Compound	Space group	Case	Functional	Remark	Substitution energy [eV]
ZrPtGe	F-43m	Ti substituting for Zr, 1 in 8	r2SCAN+rVV10	doubtful: it includes the strain energy of another functional's geometry	0.60
2H-tungsten disulfide	#194	substitutional arsenic on the sulfur site, site fraction 1/16	PET-OMAD-S (machine-learned potential)	doubtful: it includes the strain energy of another functional's geometry	1.63
zinc-blende boron phosphide	-	substitutional germanium on the phosphorus site, site fraction 1/27	DFT-PBEsol	doubtful	2.21
cesium tellurium iodide	#225	substitutional selenium on the tellurium site, site fraction 1/4	DFT-PBEsol	-	0.76
aluminum niobate	#65	substitutional fluorine on the oxygen site (next to 1 Al and 2 Nb), site fraction 1/16	DFT (LDA)	-	-0.20
CuPt-type In0.5Al0.5P	-	substitutional silicon on the indium site, site fraction 1/7	SevenNet-0 (machine-learned potential)	-	-0.17
InGaAl2N4 (indium gallium aluminum nitride)	#111	substitutional zinc on the aluminum site, site fraction 1/8	DFT-r2SCAN	-	4.42
SnGe2O6	C2	Ta substituting for Sn, 1 in 4	DFT-PBEsol	-	-3.40
Cu2In2S3Se	#5	substitutional chlorine on the sulfur site (site 1 of 2), site fraction 1/12	DFT-PBEsol	-	0.80
copper diphosphide	#14	substitutional silver on the copper site, site fraction 1/8	DFT-PBE	-	0.53
TaNbCN	#160	substitutional boron on the carbon site, site fraction 1/7	DFT (LDA)	-	0.17
VCoSi (vanadium cobalt silicide)	#216	substitutional iron on the cobalt site, site fraction 1/16	PET-OMat-S (machine-learned potential)	-	0.39
1T-titanium diselenide	-	substitutional niobium on the titanium site, biaxial ε_∥ = -3.6% on (0001), doping level 1/9	PBE+D3(BJ)	-	0.89
BaSrHfZrO6	#123	substitutional indium on the zirconium site, site fraction 1/4	MACE-MPA-0+D3(BJ) (machine-learned potential)	-	6.31
LaBiO3 (lanthanum bismuth oxide)	#161	substitutional germanium on the bismuth site, site fraction 1/6	DFT-PBE	doubtful: it includes the strain energy of another functional's geometry	1.15
ZnAl2 intermetallic	#164	substitutional cadmium on the aluminum site (next to 12 Al), site fraction 1/16	PET-OMat-S (machine-learned potential)	-	0.61